DFT results

- monoclinic Ge$_{2}$Sb$_{2}$Se$_{2}$Te$_{2}$S (space group Cm): GGA-PBE mean bond length at the Te site for 5-fold coordination 3.035 Å, mean bond length at the S site for 5-fold coordination 2.896 Å
- tetragonal HfSiO (space group P4/nmm), (100) facet, 8.2 Å thin film: GGA-PBEsol ⟨d$_{NN}$⟩ 2.222 Å, extent of the slab's atomic coordinates along the surface normal 7.247 Å, separation of the closest pair of atoms 2.030 Å
- TiSnW$_{2}$S$_{4}$Se$_{4}$, isolated sheet: GGA-PBE ⟨d$_{NN}$⟩ 2.487 Å, height difference Δz between the highest and lowest atoms 3.420 Å, unit-cell edge length a 6.747 Å, cell length b 12.26 Å, mean bond length at the Ti site for 6-fold coordination 2.544 Å, mean bond length at the Sn site for 6-fold coordination 2.667 Å
- orthorhombic HfZr$_{3}$O$_{8}$ (space group Pmm2), neutral O-site vacancy (site 6 of 6), 24-site supercell: LDA theoretical largest spacing between adjacent energy levels near the Fermi level 2.688 eV, theoretical HOMO-LUMO gap 0.799 eV